Calculated properties

At the r²SCAN+rVV10 level, C17H14ClNO5 [No. 2] shows a formation energy of -0.26 eV per atom.

According to r²SCAN+rVV10, Th2H2TeS2 [R-3m] has a m*_DOS (electrons) of 5.8 m_0, an effective DOS Nc (T = 300 K) of 3.5e+20 per cm³, an energy separation between the two lowest conduction bands of 0.00 eV, a hole effective mass of 1.2 m_0, an effective hole mass for density of states calculations of 4.2 m_0 and an effective density of states in the valence band at 300 K of 2.1e+20 per cm³.

At the r²SCAN+rVV10 level, ScRhCl6 [No. 5] shows a number of electrons in occupied 3d states per Sc atom of 1.5, a number of electrons in occupied 4d states per Rh atom of 7.6, a barycentre of the filled part of the Rh 4d band referenced to the valence band edge Ev of -2.09 eV, a number of electrons in occupied 3p states per Cl atom of 5.3 and a barycentre of the filled part of the Cl 3p band referenced to the valence band edge Ev of -2.67 eV.

At the r2SCAN meta-GGA level, Na2PdO3 [No. 12] shows a bulk/shear modulus ratio of 1.69, a longitudinal elastic wave velocity (vl) of 6.16 km/s, a vt of 3.54 km/s, an average elastic wave velocity vm of 3.93 km/s, a θD of 526 K and a minimum lattice thermal conductivity κ_min of 1.5 W/(m K).

At the r²SCAN shifted to the HSE06 gap level, Sr3Ac2UN6 [No. 12] shows a computed absorption onset relative to the band gap of 0.40 eV, a photon energy hν at the 10 per micron onset of direct absorption of 2.69 eV, a linear absorption coefficient (direct transitions, 589 nm) of 0.079 per μm and an ideal solar conversion efficiency of a 0.5 micron thick PV cell without phonon-assisted absorption of 13.9 %.

According to r2SCAN meta-GGA, Au2MnAl [No. 225] has a NN Au–Al separation of 2.76 Å and a NN Au–Mn separation of 2.76 Å.

At the r²SCAN+rVV10 level, C18H18N8Pd [P-1] shows an elastic stiffness constant C45 of -7.9 GPa, an elastic stiffness constant C46 of -1.4 GPa and an elastic stiffness constant C56 of 2.1 GPa.

According to r²SCAN+rVV10, Na2LiInSb2 [No. 72] has a NN In–Sb separation of 2.89 Å, a NN Li–Sb separation of 2.89 Å and a NN Na–Sb separation of 3.17 Å.

At the r²SCAN+rVV10 level, KTlHg2Cl6 [No. 15] shows a formation energy of -1.20 eV per atom.

At the r²SCAN+rVV10 level, C21H40N8O11 [No. 1] shows an average Bader volume of C of 6.9 Å3, an average Bader volume of H of 4.8 Å3, an average Bader volume of O of 17.9 Å3 and an average Bader volume of N of 14.3 Å3.

According to r²SCAN+rVV10, AlSiAsS [No. 156] has a hole eff. mass (ab plane) of 2.8 m_0 and a hole effective mass along c of 0.21 m_0.

At the r²SCAN+rVV10 shifted to the HSE06 gap level, C6H2N3Cl3 [P21] shows a long-wavelength index of refraction of 1.90, a high-frequency dielectric constant ε∞ of 3.61, an optical constant n at 589 nm of 1.97, a Δn (long-wavelength limit) of 0.558, a birefringence value (Δn) at λ = 589 nm of 0.633 and a νd of 18.